DFT results

Ni7Pt5 (C2/m, No. 12), (001) slab, film 11.0 angstroms in thickness by MEAM (force field) → surface energy 1.9 J/m²
FeCoZn, (110) film, about 10 Å thick by r²SCAN → magnetization M 1.4 μB/atom
BiAgF5 (C2/c, No. 15), Cu replacing Ag (Cu_{Ag}), 1 out of 4 by HISS → net spin magnetization integrated over the cell 0.000 μB, highest spin moment of any atom 0.842 μB
AuPd4Sc (Cmmm, No. 65), (100) slab, film 8.0 angstroms in thickness by r²SCAN → DOS within ~0.2 eV of E_F 0.445 states/eV per atom
anticotunnite Li2O, Cd replacing Li (Cd_{Li}) (3-fold site), 1 out of 32 by GGA-PBEsol → net spin magnetization integrated over the cell 1 μB, highest spin moment of any atom 0.160 μB
Cu2CoZr (I4/mmm, No. 139), (100) slab, film 3.6 angstroms in thickness by PET-OMat-S (machine-learned potential) → surface energy 1.7 J/m²
L12 AgPt3 (Pm-3m, No. 221), Fe replacing Ag (Fe_{Ag}), 1 out of 8 by BLYP → DOS within ~0.4 eV of E_F 0.895 states/eV per atom, spin polarisation of the electronic states near the Fermi level -7.14 %, net spin magnetization integrated over the cell 3.941 μB, highest spin moment of any atom 3.161 μB
PuOsB4 (Cmmm), Cu substituting for Os, 1 in 4 by r²SCAN (remark: not the ground state) → DOS within ~0.4 eV of E_F 0.402 states/eV per atom, spin polarisation of the electronic states near the Fermi level 62.61 %, net spin magnetization integrated over the cell 18.53 μB, highest spin moment of any atom 4.311 μB
BaRh4SO7 (Cm), middle pair by PBE0 → computed largest E_g near the Fermi energy 1.906 eV, computed E_LUMO − E_HOMO 0.857 eV
NbSrNO2 (I4cm, No. 108) by r²SCAN → E_form -2.6 eV/atom
Ga2Pd2ScLa (P-3m1, No. 164), (10-10) slab, film 7.7 angstroms in thickness by BLYP → DOS within ~0.2 eV of E_F 0.908 states/eV per atom
LiMg3W2Pd18 (I4mm) by MACE-MPA-0 (machine-learned potential) → transverse wave speed c_T in a polycrystalline solid 2.383 km/s, Debye characteristic temperature from elastic data 318.3 K
RuMgAs (Pnma, No. 62), neutral Mg-on-Ru antisite (Mg_{Ru}), simulation box of 24 atoms by LDA → DOS within ~0.4 eV of E_F 0.426 states/eV per atom
AuUCsSe3 (Cmcm, No. 63) by HSE06 → magnetization M 0.3 μB/atom
Cu4NaSe4 (P-3m1, No. 164) by GGA-PBEsol → volume per atom 19 Å³ per atom
Al5Cu2 (R-3m, No. 166) by MS-PBEl → DOS within ~0.4 eV of E_F 0.337 states/eV per atom
Zn5Pd (Cmmm, No. 65), (010) slab, film 5.8 angstroms in thickness by r²SCAN+SOC (remark: doubtful: it includes the strain energy of another functional's geometry) → surface energy 1.2 J/m²
Al2S2Se (C2/m, No. 12) by r²SCAN+D4 (remark: doubtful: it includes the strain energy of another functional's geometry) → E_form -1.2 eV/atom
CoMg7Ge6O21 (R-3, No. 148), middle pair by r²SCAN → net spin magnetization integrated over the cell 10 μB, highest spin moment of any atom 3.229 μB, pair interaction energy (negative = attractive) -0.005 eV
ordered Ge0.375Si0.625 (P2/m, No. 10), Sb replacing Si (Sb_{Si}) (site 3 of 5), 1 out of 20 by r²SCAN → a-axis lattice constant 6.812 Å, length of lattice vector b 3.922 Å, lattice parameter c 13.00 Å, ⟨d⟩ from the doped site to its 4 NNs 2.595 Å, relative variation of the volume per atom 1.691 %
CoW (R-3m, No. 166), (10-10) slab, film 6.2 angstroms in thickness by r²SCAN+rVV10 (remark: doubtful: it includes the strain energy of another functional's geometry) → surface energy 3.1 J/m²
AlCu3Ca2Ge4 (P-4m2, No. 115), neutral Cu-on-Ge antisite (Cu_{Ge}) (site 1 of 3), simulation box of 30 atoms by optPBE-vdW → DOS within ~0.4 eV of E_F 0.287 states/eV per atom
Y2CoNiB2N2 (P-4m2), neutral Y vacancy, 32-atom cell, from the pure elements by GGA-PBEsol → defect formation energy 4.9 eV
RuMoTaTi (F-43m, No. 216) by SCAN+rVV10 → DOS within ~0.4 eV of E_F 0.658 states/eV per atom
SnZnCu2S4 (I-4, No. 82), Si replacing Sn (Si_{Sn}), 1 out of 5 by DD-r²SCANH → computed largest E_g near the Fermi energy 1.394 eV, computed E_LUMO − E_HOMO 1.394 eV
pyrochlore Ca2Sb2O7, Ge replacing Sb (Ge_{Sb}), 1 out of 8 by GGA-PBEsol → net spin magnetization integrated over the cell 1 μB, highest spin moment of any atom 0.229 μB
W3Nb3Pt2 (P-4m2) by GGA-PBEsol → volume per atom 16 Å³ per atom
GeP (R-3m, No. 166), ultrathin sheet, 2L by rVV10 → CBM depth below vacuum 5.0 eV
CaLaN4 (C2), neutral H interstitial, 24-atom cell, from the pure elements by HSE06 (remark: doubtful: it includes the strain energy of another functional's geometry) → defect formation energy 0.5 eV
SnTlBr3 (R3c, No. 161) by GGA-PBEsol → a-axis lattice constant 7.932 Å, lattice parameter c 19.91 Å
HgPdCs2Cl6 (I4/mmm, No. 139), (100) slab, film 11.1 angstroms in thickness by GGA-PBEsol → computed E_g (direct) 1.023 eV
Sn4CoMn, (100) surface slab, approx. thickness 10 Å, In instead of the outermost Sn by HSE06 → DOS within ~0.2 eV of E_F 0.376 states/eV per atom, spin polarisation of the electronic states near the Fermi level -1.20 %, highest spin moment of any atom 4.195 μB